Simulation summary

| Crystal | Space group | Functional | Result |
|---|---|---|---|
| Zr3Cu2AuAl3 | P-62m | r2SCAN | mean Bader charge on zirconium atoms 1.47 e; mean Bader charge on copper atoms -2.17 e; mean Bader charge on gold atoms -3.29 e; mean Bader charge on aluminum atoms 1.08 e |
| ordered Cu7In0.5Ga0.5 | P4/mmm | r2SCAN | mean Bader charge on copper atoms -0.05 e; mean Bader charge on indium atoms 0.39 e; mean Bader charge on gallium atoms 0.24 e |
| TaNbO5 | Pnma | r2SCAN | mean Bader charge on tantalum atoms 2.90 e; mean Bader charge on niobium atoms 2.99 e; mean Bader charge on oxygen atoms -1.18 e |
| Sc5Ir4Au | P4/mmm | r2SCAN | mean Bader charge on scandium atoms 1.63 e; mean Bader charge on iridium atoms -1.71 e; mean Bader charge on gold atoms -1.34 e |
| YRh2Al3 | P6/mmm | r2SCAN | mean Bader charge on yttrium atoms 1.69 e; mean Bader charge on rhodium atoms -2.91 e; mean Bader charge on aluminum atoms 1.38 e |
| YSc2MgN | P4/mmm | r2SCAN | mean Bader charge on yttrium atoms 1.20 e; mean Bader charge on scandium atoms 1.11 e; mean Bader charge on magnesium atoms -1.32 e; mean Bader charge on nitrogen atoms -2.11 e |
| CrFe | P4/nmm | r2SCAN | mean Bader charge on chromium atoms 0.21 e; mean Bader charge on iron atoms -0.21 e |
| löllingite (iron diarsenide) | - | r2SCAN | mean Bader charge on iron atoms 0.30 e; mean Bader charge on arsenic atoms -0.15 e |